When GaSb$_5$ (Cm, #8) (spin-restricted) is calculated with r2SCAN+rVV10, the density is 6.29 g/cm³ and the states at Fermi level is 0.051 per eV per atom.
We ran a learned potential, on slabs that it relaxed and DFT didn't on Ca$_2$Gd$_3$Bi$_3$TeO$_{13}$ (C2/m, #12) and found that its mean surface energy of the equilibrium shape, from slabs that a learned potential relaxed and DFT didn't is 0.54 J/m², its share of the equilibrium shape on its main form of face, from slabs that a learned potential relaxed and DFT didn't is 40 %, its flatness of the equilibrium shape, from slabs that a learned potential relaxed and DFT didn't is 1.23, its elongation of the equilibrium shape, from slabs that a learned potential relaxed and DFT didn't is 1.75 and its sphericity of the equilibrium shape, from slabs that a learned potential relaxed and DFT didn't is 0.80.